We ran r2SCAN+rVV10 on non-crystalline Ge0.22Si0.14Te0.64 (remark: a learned potential made the glass) and found that its mass density ρm is 4.924 g/cc, its Young's modulus is 19.3 GPa, its mean number of nearest neighbours is 2.69, its average bond length is 2.601 angstrom and its energy of formation from the elements is 0.0367 eV/atom.
We ran r2SCAN with HSE06's shift on non-crystalline Ta0.52Ga0.26Ti0.22O2.13 (remark: a learned potential made the glass) and found that its computed Tauc bandgap Eg is 4.44 eV and its refractive index (633 nm) is 2.092.
When non-crystalline hafnium aluminum oxynitride (Al/(Hf+Al) = 0.25, N/(N+O) = 0.28) is calculated with r2SCAN with HSE06's shift (remark: a learned potential made the glass), the computed Tauc bandgap Eg is 3.71 eV and the refractive index (633 nm) is 2.215.
We ran r2SCAN with HSE06's shift on non-crystalline Si0.39Ti0.31Nb0.3O2.15 (remark: a learned potential made the glass) and found that its computed Tauc bandgap Eg is 4.44 eV and its refractive index (633 nm) is 1.897.
We ran r2SCAN with HSE06's shift on non-crystalline Nb0.55Ba0.45O1.82 (remark: a learned potential made the glass) and found that its computed Tauc bandgap Eg is 4.64 eV and its refractive index (633 nm) is 1.956.
When amorphous Sb39Se61 is calculated with r2SCAN with HSE06's shift (remark: a learned potential made the glass; this method failed a lab check: Tauc gap, between like materials), the computed Tauc bandgap Eg is 1.38 eV.
We ran r2SCAN on non-crystalline La0.54Y0.36Sr0.1O1.45 (remark: a learned potential made the glass) and found that its static k value is 23.2.
We ran HSE06 on non-crystalline Ge0.32Sb0.1Te0.58 (remark: a learned potential made the glass) and found that its computed electronic gap not counting tail states is 1.11 eV.
When non-crystalline Si0.8Zr0.15Mg0.05O1.95 is calculated with r2SCAN with HSE06's shift (remark: a learned potential made the glass), the computed Tauc bandgap Eg is 5.93 eV and the refractive index (633 nm) is 1.572.
When non-crystalline Ga0.47In0.3Hf0.14Sn0.09O1.61 is calculated with r2SCAN+rVV10 (remark: a learned potential made the glass), the mass density ρm is 6.606 g/cc, the Young's modulus is 124 GPa, the average number of nearest neighbors per cation is 5.32, the average bond length is 2.033 angstrom and the energy of formation from the elements is -2.18 eV/atom.
When non-crystalline Hf0.43La0.25Ta0.25Si0.07O2 is calculated with r2SCAN+rVV10 (remark: a learned potential made the glass), the mass density ρm is 7.780 g/cc, the Young's modulus is 106 GPa, the average number of nearest neighbors per cation is 6.30, the average bond length is 2.172 angstrom and the energy of formation from the elements is -3.53 eV/atom.
When non-crystalline Al0.68Si0.2Hf0.12O1.66 is calculated with r2SCAN+rVV10 (remark: a learned potential made the glass), the mass density ρm is 3.904 g/cc, the Young's modulus is 142 GPa, the average number of nearest neighbors per cation is 4.73, the average bond length is 1.833 angstrom and the energy of formation from the elements is -3.22 eV/atom.
When amorphous H48Si45N7 at 2.091 g/cm³ is calculated with r2SCAN+rVV10 (remark: a learned potential made the glass), the Young's modulus is 74.0 GPa, the average bond length is 2.171 angstrom, the energy of formation from the elements is 0.0318 eV/atom and the calculated pressure is 7.5 GPa.
When non-crystalline La0.59Ti0.28Al0.08Hf0.05O1.66 is calculated with r2SCAN (remark: a learned potential made the glass), the static k value is 23.9.
We ran a learned potential on amorphous Ge38Ga9Se33.4Te19.6 and found that its ρ_mass is 4.928 g/cc, its atom density is 34.80 atoms/nm³ and its mean number of nearest neighbours per atom is 3.078.
We ran r2SCAN+rVV10 on amorphous Hf38Ge35Ta27 oxide (remark: a learned potential made the glass) and found that its mass density ρm is 6.823 g/cc, its Young's modulus is 87.8 GPa, its average number of nearest neighbors per cation is 5.36, its average bond length is 1.972 angstrom and its energy of formation from the elements is -2.82 eV/atom.